Computed values

crystal  system  method  remark  result
m-hafnium oxide  Hg replacing Hf, net magnetization 1 μB (q = -3), 0 μB (q = -4), metastable geometry for q = -4  DFT-r2SCAN  one charge is never the lowest (negative U); such energies were too low in their lab check  vertical optical transition energy for electron ionization at q = -4 2.25 eV
the aqueous cleavage of the Si-C bond of SiF-CH2 at a corner of the cage Si4(CH2)6, whose other corners bear H (a cluster model of SiC) by acid hydrolysis with H3O⁺  3 further explicit waters, etchant at 1 mol/L, direct path with no adduct  LC-ωPBE-D3(BJ)/SMD//B3LYP-D4  this method missed its lab check; probably too high, as the hydronium must stay beside the bond  Gibbs energy change ΔG for forming the prereaction complex from the separated reactants at 25 °C 34.2 kJ mol⁻¹; Gibbs energy of the transition state relative to the separated reactants (Si-O forms, Si-C breaks and 4 H transfers, 25 °C) 188.7 kJ/mol; Gibbs energy ΔG of the post-reactive complex relative to the reactants at infinite separation (25 °C) -22.9 kJ mol⁻¹
breakdown of CHCO already adsorbed on rhodium (111) into CH* and CO*  -  RPBE//rev-vdW-DF2  not checked against measurements  ΔE of reaction with adsorbates at infinite separation -1.11 eV
gaseous Ru(allyl)(CO)2  name: (allyl)dicarbonylruthenium  ωB97X-D3(BJ)  -  q_Hirshfeld(Ru) 0.28 e; sum of Hirshfeld atomic charges over the allyl ligand -0.11 e; Hirshfeld partial charge on each coordinated CO -0.09 e; spin population (Hirshfeld) of the ruthenium atom 0.98; Hirshfeld spin population on the allyl ligand 0.02; Hirshfeld spin density on each carbonyl ligand 0.00